First-principles data

CaZnTeS (P3m1) by r²SCAN → lattice contribution to the thermal conductivity at 300 K, maximized over direction (Boltzmann equation, r2SCAN functional) 3.17 W/m·K
Ag2BeSiTe4 (I-4, tetragonal) by r2SCAN+rVV10 → lattice contribution to the thermal conductivity at 300 K, maximized over direction (Boltzmann equation, r2SCAN functional) 1.57 W/m·K